DFT results

| crystal | case | functional | remark | lowest unoccupied level of the slab (after the step, with any gaseous product gone, relative to vacuum) [eV] |
|---|---|---|---|---|
| slab of Si(110) whose top-layer atoms are each capped with one H | etch step (*Si)(*SiH)2SiH + HCl(g) → (*Si)(*SiH)2SiCl + H2(g) (HCl replacing H), supercell cross-section 1.25 nm² | r2SCAN+rVV10 | its k-points omit Γ, so the gap may be too wide | -3.39 |